| Formula | Symmetry | Case | Theory | Remark | Result |
|---|---|---|---|---|---|
| SrCaGe | P31m | point defect Na_Sr, 1 in every 9 substituted | r²SCAN | - | a 8.116 Å; cell parameter along the c axis 4.781 Å; mean distance between the dopant and its 15 nearest neighbours 3.738 Å; per-atom volume change ΔV/V_0 -0.890 % |
| Mo8Rh4Al3Ni | I4/mmm | - | GGA-PBEsol | - | average DOS within approximately ±0.4 eV of the Fermi level 0.696 states/eV per atom; G_Hill 107.1 GPa; polycrystalline Young's modulus (Hill) 279.6 GPa; highest Γ-point phonon frequency of the simulation cell 383.0 1/cm; formation energy referenced to the P4/mmm phases of Mo2RhAl and Mo2RhNi -2.898 meV/atom; VRH Poisson's ratio 0.305 |
| NbTi2SiC4 | P3m1 | (11-20) surface, 8.1 Å film | GGA-PBEsol | - | E_vac − E_F 3.6 eV |
| TiTaRu6 | P4/mmm | neutral point defect Vac_Ru (next to 8 Ru, 2 Ta and 2 Ti), 32-atom host supercell, chemical potentials taken from the elemental phases | PET-OMat-S (machine-learned potential) | - | energy of formation 1.9 eV |
| YSc3Cu4 | P4/mmm | neutral point defect Vac_Sc (site 2 of 3), 32-atom supercell | BEEF-vdW | - | average DOS within approximately ±0.4 eV of the Fermi level 0.817 states/eV per atom |
| LaZnSi | P63/mmc | - | HSE | - | average DOS within approximately ±0.4 eV of the Fermi level 0.502 states/eV per atom |
| CaFeCoC2 (100) | I-4m2 | 6.8 Å slab | r²SCAN+rVV10 | doubtful: the gap is so narrow that the bands may be crossed or inverted | calculated minimum direct band gap 0.171 eV |
| LaAl3O6 | C2/c | (001) surface, 10.9 Å film | GGA-PBEsol | - | CBM depth below vacuum 2.5 eV |
| Fe3RhCo2 (110) | P4/mmm | 8.1 Å slab | HSE | - | average DOS within approximately ±0.2 eV of the Fermi level 0.179 states/eV per atom; spin polarisation near the Fermi level 2.99 %; largest local spin magnetic moment μ_spin 3.452 μB |
| CaNb2O6 | C2/m | - | r²SCAN+D3(BJ)-ATM | - | m_e* 1.21 m_0 |
| Cd6ZnSTe6 | P1 | point defect Ga_Cd (site 3 of 6), 1 in every 12 substituted | HSE | - | calculated largest E_g near the Fermi energy 1.162 eV; calculated electronic gap between occupied and empty levels 0.000 eV |
| CaRh2Si2 | I4/mmm | (100) surface, 6.1 Å film | r²SCAN | - | average distance from each atom to its closest neighbor 2.504 Å; film thickness (nucleus to nucleus) 4.176 Å; shortest interatomic contact 2.337 Å |
| TlGeVCl6 | P312 | - | DFT-LDA | doubtful: it includes the strain energy of another functional's geometry | formation energy from the elements -1.2 eV per atom |
| Sr4Cu2Al3 | C2/m | - | PET-OMat-S (machine-learned potential) | - | cell volume per atom 28 Å³ per atom |
| In4Al3Sb7 | Cm | neutral point defect Vac_Al (site 3 of 3), 42-atom host supercell, chemical potentials taken from the elemental phases | GGA-PBEsol | doubtful | energy of formation 2.0 eV |
| CoPd3 (11-20) | R-3m | 4.0 Å slab | PBEsol+DMFT | - | max. long-lived d moment (PM state) 1.896 μB; largest instantaneous d-shell moment m_inst 2.037 μB |